Q: What does r²SCAN+rVV10 give for Cu$_{2}$CdGeTe$_{2}$S$_{2}$(012) surface (No. 42) (remark: may be polar)?
A: The surface formation energy is 0.51 J m-2.

Task: estimate the r²SCAN+rVV10 result for Ga$_{4}$SbP$_{3}$(124) surface (No. 38).
Answer: surface formation energy 0.82 J m-2